Task: estimate the DFT-HSE06 result for Mo_Sn in α-SnO (space group P4/nmm, tetragonal) (remark: a charge may not be stable; this method missed its lab check).
Answer: highest stable charge 1 e and lowest stable charge 0.00 e

Task: estimate the DD-PBE0 on HSE06 geometries result for the C_N-V_N complex in w-AlN (charge -1, spin 1/2, about Cs symmetry, nucleus: Al with 3 N at 1.89 to 1.91 Å, 3.07 Å from the atom with the most spin) (remark: the isotropic part lacks core polarization).
Answer: isotropic ²⁷Al hyperfine coupling a 191 MHz and axial ²⁷Al hyperfine coupling b (A∥ = a + 2b) 14.1 MHz

Q: What does harmonic transition-state theory on RPBE//rev-vdW-DF2 give for cyclo[C(CH2CH3)(SiH)CHCHCHCH]* → EtCp* + SiH* on Ni/Si-terminated NiSi(111) (remark: the surface itself rearranges)?
A: The log10 of the forward rate constant in s⁻¹ (200 °C) is 7.1, the log10 of the forward rate constant in s⁻¹ (300 °C) is 8.2 and the log10 of the forward rate constant in s⁻¹ (400 °C) is 9.0.

Task: estimate the ωB97M-V//ωB97X-D3(BJ) result for gaseous YCl2(NCO) (name: dichloro(isocyanato)yttrium).
Answer: Y 5s share of the extra electron's orbital in the relaxed anion 44 %, Y 4d share of the extra electron's orbital in the relaxed anion 34 %, share of the extra electron's orbital in the relaxed anion that lies outside the free atoms' occupied shells 20 % and root-mean-square radius of the extra electron's orbital in the relaxed anion 2.1 Å

Q: What does r2SCAN+rVV10 give for imidazole adsorbed on bare W(110) (coverage 0.88 × 10¹⁴ cm⁻², molecular state)?
A: The net Bader charge on the adsorbate is -1.34 e and the work function change on adsorption is -0.94 eV.

Q: What does HSE06 on r2SCAN+rVV10 geometries give for h-BN-like GaN with 4.17% B substitution on the cation sublattice, layers constrained to be planar (in-plane lattice fixed to that of wurtzite (0001) at +1% biaxial strain, one Ga46B2N48 special quasirandom structure) (remark: not checked against measurements)?
A: The energy relative to the wurtzite film is 494.1 meV per formula unit.

Q: What does TASK on r2SCAN geometries give for the IDB*-type inversion domain boundary on the (11-20) plane of SiC (space group P63mc, hexagonal) (periodic images 29 Å apart) (remark: not checked against measurements; a shift away from the gap comes only from the repetition)?
A: The calculated band gap narrowing is -0.022 eV, the valence band edge relative to the perfect crystal's is 0.019 eV and the conduction band edge relative to the perfect crystal's is 0.040 eV.

Q: What does r2SCAN with half a core hole give for an O atom (neighbours Ga at 1.86 Å (which has 4 O), Ga at 1.86 Å (4 O), Zn at 2.03 Å (4 O)) in low-density non-crystalline InGaZnO4 (mass density 4.75 g/cm³) (melt-quench model no. 3, without defects, 1 eV smearing, energy calibration from the experimental ZnO peak position) (remark: not checked against measurements; a learned potential made the glass)?
A: The peak cross-section of the O K-edge absorption (the only peak) is 1.28 Mb.

Task: estimate the DFT (LDA) result for polar orthorhombic (Pca21) HfO2 with Ba on 3.12% of the cation sites and compensating vacancies on 1.56% of the O sites ((111) film at -2% biaxial strain, one quasi-random Hf31BaO63 cell, uniform polarization reversal with oxygen crossing the cation planes, through Pbcm) (remark: the same calculation in r2SCAN+rVV10 missed its lab check; real films switch at far lower fields).
Answer: intrinsic coercive field from the path's steepest slope (forward) 19.2 MV/cm and intrinsic coercive field from the path's steepest slope (backward) 23.1 MV/cm

Q: What does DFT-PBEsol give for perovskite SrSnO3 ((111) film at 0% biaxial strain, space group Pnma, pseudocubic axes a ≤ b ≤ c) (remark: not checked against measurements)?
A: The lattice constant a is 4.038 Å, the lattice constant b is 4.050 Å, the lattice constant c is 4.050 Å, the volume per formula unit is 66.21 Å³, the mean bond angle at the anions that join octahedra is 155.8 degrees and the largest deviation of a cell angle from 90° is 0.2 degrees.

Task: estimate the r2SCAN+rVV10 result for initially bare Ag(111), after adsorbing 1.2 Cl per nm² (0.86 nm² cell) (remark: this method missed its lab check on level shifts).
Answer: work function 4.88 eV and change in work function from the unmodified surface 0.37 eV

Task: estimate the r2SCAN+rVV10 result for the etch step (*Si)SiCl3 + HCl(g) → *SiH + SiCl4(g) (HCl breaking the last Si-Si back bond; once the site has reacted with 2 Cl2; Ge in place of one of the site's Si neighbours) on Cl-terminated Si(100)-(2×1), one Cl per dimer atom (lateral cell area of 1.18 nm²) (remark: not checked against measurements; includes the strain of a crowded layer).
Answer: adsorption energy before reaction (negative if bound) -0.22 eV

Task: estimate the transition-state theory on HSE06-D3(BJ)//r2SCAN+rVV10 result for the reaction O-H* + MoO2Cl2 → O-MoO2Cl* + HCl at a full inhibitor layer of acetylacetone (enol) (bound by Hacac + OH* → C5H7O2* + H2O; 2.0 per nm²), less one molecule per cell, on a-TiO2 with a surface OH coverage of 4.1 per nm² (supercell area 1.46 nm², p_gas = 10 Pa) (remark: not checked against measurements; from a constrained structure, not a true saddle; one patch of a glass that a learned potential made; with estimated vibrations).
Answer: Arrhenius activation energy of the reaction from the adsorbed state (400 °C) 0.57 eV, log10 of the rate constant of the reaction from the adsorbed state in s⁻¹ (400 °C) 8.2 and log10 of the reaction probability per collision (400 °C) -0.3

Q: What does rev-vdW-DF2//r2SCAN+rVV10 give for the reaction O-[C4H12NSi]* + HfCp2Me2 → O-Hf(C5H5)2Me* + [C4H12NSi]Me (HfCp2Me2 = bis(cyclopentadienyl)dimethylhafnium) at a full inhibitor layer of bis(dimethylamino)dimethylsilane (bound by SiMe2(NMe2)2 + H* → SiC4H12N* + C2H7N; 1.7 per nm²) on amorphous HfO2 with 6.7 OH per nm² (1.19 nm² cell) (remark: not checked against measurements; one patch of a glass that a learned potential made)?
A: The reaction energy (from the separated reactants to the adsorbed products) is -0.69 eV and the reaction energy (from the separated reactants to the separated products) is 0.27 eV.

Task: estimate the LAK on r2SCAN geometries result for a Zn atom (bonded to 4 O at 1.88 to 2.17 Å) in amorphous In-Zn-O with In:Zn = 1:3 (melt-quench model no. 1, without defects) (remark: such values missed their lab check; a learned potential made the glass; the sign means little, as η is near 1).
Answer: quadrupole coupling C_Q of ⁶⁷Zn -35.2 MHz

Task: estimate the r2SCAN+rVV10 result for N,N'-diisopropylacetamidine adsorbed on α-cristobalite SiO2(101) with 4.9 single silanols per nm² (coverage 0.61 × 10¹⁴ cm⁻², molecular state) (remark: this method missed its lab check).
Answer: adsorption energy (negative if bound) -1.23 eV

Q: What does r2SCAN+rVV10//rev-vdW-DF2 give for I adatoms on the Si-terminated (011) surface of PtSi (axes b < a < c) (simulation cell of 1.58 nm² in the surface plane) (remark: not checked against measurements; at best metastable in rev-vdW-DF2; lies above a mixture of thinner and denser layers in rev-vdW-DF2)?
A: The mean formation energy per adsorbate (8.2 per nm², against I2(g)) is -1.15 eV.

Q: What does DFT-HSE06 give for tetragonal (P42/nmc) HfO2 with Al on 12.5% of the cation sites, Ce on 6.25% of the cation sites and compensating vacancies on 3.12% of the O sites (stress-free, one quasi-random Hf26Al4Ce2O62 cell) (remark: the same calculation in r2SCAN+rVV10 missed its lab check; the tetragonal cell is distorted, and is tetragonal only on average)?
A: The mean static permittivity (at fixed strain) is 25.2, the lowest principal static permittivity (at fixed strain) is 19.6, the middle principal static permittivity (at fixed strain) is 26.3 and the highest principal static permittivity (at fixed strain) is 29.6.

Task: estimate the PBEsol ΔSCF on r2SCAN+rVV10 geometries result for a Cl atom (in Cl3Hf; bonded to Hf; one of 2 alike) of the adsorbed product of the step HfCl4 → HfCl3* + Cl* on clean Ir(111) (surface concentration Γ = 0.98 nm⁻²) (remark: its lab check passed, but had no case like this; the product may have lower forms).
Answer: core-level Cl 2p3/2 binding energy (from the Fermi level, calibrated to one measured line) 198.20 eV

Q: What does r2SCAN + Landauer transport give for the Σ9 (771)/(-5-57)[1-10] asymmetric tilt grain boundary in fcc Al (remark: this method missed its lab check)?
A: The specific resistance is 0.444 fΩ m², the mean electron reflection probability (incident from the (771) grain) is 37.3 %, the mean electron reflection probability (incident from the (-5-57) grain) is 38.8 % and the Landauer conductance per area is 0.8575 ×10¹⁵ S/m².

Task: estimate the DFT-r2SCAN result for the Al_In-C_O complex in bixbyite In2O3 (space group Ia-3, cubic) (charge +2, C1 symmetry, local vibrational mode: the highest of 7) (remark: its lab check passed, but had no case like this; the structure may be metastable in r2SCAN).
Answer: isotope shift of the harmonic wavenumber (¹³C in place of ¹²C at the defect's C) -33.4 cm-1

Q: What does HSE06 on r2SCAN+rVV10 geometries give for wurtzite Al0.83Sc0.17N with Ga on 33.3% of the cation sites (stress-free, one quasi-random Al24Ga16Sc8N48 cell, uniform polarization reversal through the layered hexagonal structure)?
A: The calculated band gap (at the transition state) is 3.54 eV.

Q: What does ωB97X-D3(BJ) give for the product adduct in the gas-phase ligand-exchange reaction of SiHCl3 with AlH(CH3)2 to give SiH2Cl2 and Al(CH3)2Cl (multiplicity = 1)?
A: The Si-Cl distance (bond that the reaction breaks) is 3.20 Å, the Si-Cl Mayer bond order (bond that the reaction breaks) is 0.10, the Al-H distance (bond that the reaction breaks) is 3.44 Å, the Al-H Mayer bond order (bond that the reaction breaks) is 0.00, the Si-H distance (bond that the reaction forms) is 1.47 Å and the Si-H Mayer bond order (bond that the reaction forms) is 0.95.

Q: What does ωB97M-V//ωB97X-D3(BJ) give for gaseous Rh(NO) (name: nitrosylrhodium) (remark: not checked against measurements; the double hybrid and the other functionals disagree)?
A: The vertical ionization energy is 8.00 eV.

Q: What does DFT-PBEsol give for layered hexagonal (held flat) ZnO with Ca on 33.3% of the cation sites (stress-free, one quasi-random Zn32Ca16O48 cell) (remark: not checked against measurements)?
A: The energy relative to the wurtzite phase is 59.1 meV per formula unit.

Task: estimate the r2SCAN-D4/SMD//B3LYP-D4 with no outer waters and a literature proton hydration energy result for the aqueous equilibrium [CoCl5(H2O)]²⁻ ⇌ [CoCl5(OH)]³⁻ + H⁺ (remark: the same calculation in ωB97M-V/SMD missed its lab check; the method's mean absolute error on like measurements is 4.0 log units; a closed shell was kept, though an open one is lower; a species may have a lower form).
Answer: pKa at 25 °C 18.1

Task: estimate the HSE06 on r2SCAN+rVV10 geometries result for wurtzite-type GaN with scandium substituted on 16.7% of the cation sites ((0001) film under +1% biaxial strain, one quasirandom Ga40Sc8N48 supercell, lowest of the unconstrained polarization-reversal paths found, 48 f.u. reversed) (remark: not checked against measurements).
Answer: switching barrier 92.2 meV per formula unit

Q: What does ωB97M-V//ωB97X-D3(BJ) give for the reactant complex of the gas-phase oxidative addition Ru(tmm)(CO)2 + SiH2Cl2 → Ru(SiH2Cl)(tmm)Cl(CO)2 (singlet; tmm: trimethylenemethane) (remark: not checked against measurements)?
A: The enthalpy at 298 K relative to the separated reactants is -132.0 kJ/mol.

Q: What does CCSD(T)//ωB97X-D3(BJ) give for gaseous BCl(OMe) (name: chloro(methoxo)boron) (remark: not checked against measurements)?
A: The vertical ionization energy is 8.30 eV, the adiabatic ionization energy is 6.59 eV, the vertical electron affinity is 0.48 eV, the adiabatic electron affinity is 0.98 eV and the anion vertical detachment energy is 1.62 eV.

Q: What does DFT-r2SCAN give for the (111) ISF in GaSb (space group F-43m, cubic) (2×10²⁰ h⁺/cm³ in the valence band) (remark: not checked against measurements)?
A: The fault energy is 47.6 mJ/m².

Q: What does B3LYP-D4/C-PCM give for the third transition state in the aqueous cleavage of the Si-N bond of Si(SiH3)(NH2)2-NHSiH3 (a cluster model of silicon-rich nitride) by water (helped by H3PO4) (3 further explicit waters, etchant at 1 mol/L, associative path; at this point: H transfer)?
A: The Si-N distance (bond to the leaving group) is 1.879 Å and the magnitude of the imaginary frequency is 1040 cm-1.

Q: What does RPBE give for L12 LiAl3 (remark: not checked against measurements)?
A: The Fermi surface area summed over both spins is 37.4 Å⁻², the mean Fermi velocity is 12.3 ×10⁵ m/s and the density of states at the Fermi level is 0.326 states/(eV atom).